Computed values

We ran r2SCAN0 on monoclinic Er6MnAl5O18 [P21, #4] (remark: 4f moments left out; the magnetic order is undecided) and found that its total magnetic moment per atom is 0.1 μB per atom.
We ran r2SCAN+D4 on rhombohedral Li9B10C10 [R-3m, #166] and found that its total magnetic moment per atom is 0.0 μB per atom.
When Hf2Re [Cmcm] is calculated with r²SCAN, the total magnetic moment per atom is 0.0 μB per atom.
We ran r²SCAN on tetragonal GeMoO5 [P4/n, #85] and found that its total magnetic moment per atom is 0.0 μB per atom.
When trigonal TiMnAl [P3m1, #156] is calculated with r²SCAN, the total magnetic moment per atom is 0.6 μB per atom.
When Pt2AlGe [Pmc21] is calculated with r²SCAN, the total magnetic moment per atom is 0.0 μB per atom.
When Ba4SnAs4 [P42/nmc] is calculated with r2SCAN+rVV10, the total magnetic moment per atom is 0.0 μB per atom.
When triclinic Li4Mg2GeSi3Te4Se8 [P1, #1] is calculated with r2SCANh, the total magnetic moment per atom is 0.0 μB per atom.
We ran r2SCAN+rVV10 on monoclinic In3AlSb2As2 [Pm, #6] and found that its total magnetic moment per atom is 0.0 μB per atom.
When trigonal Fe3Al2CO2 [P-3m1, #164] is calculated with r²SCAN (remark: the magnetic order is undecided), the total magnetic moment per atom is 1.1 μB per atom.
When monoclinic Cs2Hf9N12 [P21/c, #14] is calculated with r2SCAN+rVV10, the total magnetic moment per atom is 0.0 μB per atom.
We ran HSE06 on brookite titanium(IV) oxide and found that its total magnetic moment per atom is 0.0 μB per atom.
We ran r2SCAN+rVV10 on monoclinic Ag2Pd7F18 [P21/c, #14] and found that its total magnetic moment per atom is 0.0 μB per atom.
We ran r²SCAN on triclinic Ta48AuGe15 [P1, #1] and found that its total magnetic moment per atom is 0.0 μB per atom.
We ran r²SCAN on cubic Ti4Ge3 [I-43d, #220] and found that its total magnetic moment per atom is 0.0 μB per atom.
We ran HSE06 on orthorhombic Nd2Bi2Ti3O12 [Aea2, #41] (remark: 4f moments left out) and found that its total magnetic moment per atom is 0.0 μB per atom.
We ran r2SCAN+rVV10 on tetragonal CuMg2GaTe4 [I-42m, #121] and found that its total magnetic moment per atom is 0.0 μB per atom.
We ran r²SCAN on tetragonal NaBaZrSbO6 [P4/nmm, #129] and found that its total magnetic moment per atom is 0.0 μB per atom.
We ran revTPSS on orthorhombic Ta2Ru8Al7Ge [Amm2, #38] and found that its total magnetic moment per atom is 0.0 μB per atom.
When SnGeClF3 [Aem2] is calculated with r2SCAN+rVV10, the total magnetic moment per atom is 0.0 μB per atom.
When triclinic Na2CaCu2GeSiSe6 [P1, #1] is calculated with r2SCAN+rVV10, the total magnetic moment per atom is 0.0 μB per atom.
We ran r2SCAN+rVV10 on monoclinic Ca5Bi2I4 [P2/m, #10] and found that its total magnetic moment per atom is 0.0 μB per atom.
We ran r²SCAN on Ca2SnGe3O9 [P-1] and found that its total magnetic moment per atom is 0.0 μB per atom.
When cubic Ti3NbC4 [Pm-3m, #221] is calculated with r²SCAN, the total magnetic moment per atom is 0.0 μB per atom.
We ran r²SCAN on rhombohedral Sc2Ti12W4B4C17 [R-3m, #166] and found that its total magnetic moment per atom is 0.0 μB per atom.
We ran r²SCAN on tetragonal MgZrAl2 [P4/mmm, #123] and found that its total magnetic moment per atom is 0.0 μB per atom.
We ran r²SCAN on trigonal Na2MgAl10O16F2 [P3m1, #156] and found that its total magnetic moment per atom is 0.0 μB per atom.
When LiCaPd [P4/nmm] is calculated with r²SCAN, the total magnetic moment per atom is 0.0 μB per atom.
We ran r²SCAN on tetragonal Si3P4 [I-42m, #121] and found that its total magnetic moment per atom is 0.0 μB per atom.
We ran r2SCAN+rVV10 on Sc3AlTe4Se2 [I41/amd] and found that its total magnetic moment per atom is 0.0 μB per atom.
We ran HSE06 on In8Ga3AlAs12 [I-4] and found that its total magnetic moment per atom is 0.0 μB per atom.
We ran r²SCAN on NiCr3Ru4(BO3)8 [P-1] (remark: the magnetic order is undecided) and found that its total magnetic moment per atom is 0.0 μB per atom.